DFT results

## a-InGaZnO4, Ga atom (neighbours O at 1.81, 1.83 and 1.86 Å; H at 1.63 Å; nearest metal Zn at 2.69 Å; 1.63 Å from the defect) at an O vacancy holding one H (charge +1; as H on metal; the missing O was bonded to 1 In, 1 Ga and 1 Zn; nearest metals Zn at 2.0 Å, Ga at 2.0 Å, In at 2.5 Å, Ga at 2.7 Å and Ga at 3.1 Å)
LAK on r²SCAN geometries results
remark: such values missed their lab check; a learned potential made the glass
⁷¹Ga quadrupolar coupling constant C_Q: -13.0 MHz
electric field gradient asymmetry parameter: 0.20